First-principles data

Task: estimate the PBE0-D3(BJ)//ωB97X-D3(BJ) result for the gas-phase dissociative electron attachment e⁻ + SiMe2Et → SiMe2⁻ + C2H5 (remark: not checked against measurements).
Answer: thermochemical threshold at 0 K 2.08 eV

Task: estimate the ωB97M-V//ωB97X-D3(BJ) result for the gas-phase dissociative ionization e⁻ + Si(NHtBu) → Si + NHtBu⁺ (rearranged) + 2 e⁻ (remark: not checked against measurements).
Answer: thermochemical threshold at 0 K 9.12 eV